Simulation summary

reactant adduct in the vapor-phase protolysis step NbCl4F + HF → NbCl3F2 + HCl, singlet state; ωB97X-D3(BJ); H-Cl bond distance (bond that forms during the reaction): 2.40 angstrom; Mayer bond order (MBO) of the H–Cl bond created during the reaction: 0.04
intermediate complex in the gas-phase protolytic reaction between W(NH2)3Cl3 and NH3 forming W(NH2)4Cl2 and HCl, singlet electronic state, H still bonded to N and W newly bonded to N, no other reacting bonds present; ωB97X-D3(BJ); H-Cl bond distance (bond that forms during the reaction): 2.13 angstrom; Mayer bond order (MBO) of the H–Cl bond created during the reaction: 0.23
reactant adduct in the vapor-phase protolysis step Rh(NH2)Cl2 + NH3 → Rh(NH2)2Cl + HCl, triplet multiplicity; ωB97X-D3(BJ); H-Cl bond distance (bond that forms during the reaction): 2.84 angstrom; Mayer bond order (MBO) of the H–Cl bond created during the reaction: 0.00
transition state for the gas-phase protolysis reaction WCl2F3 + HF → WClF4 + HCl, along the doublet reaction coordinate; ωB97X-D3(BJ); H···Cl separation in the nascent bond: 1.49 angstrom; Mayer bond order of the incipient H···Cl bond: 0.59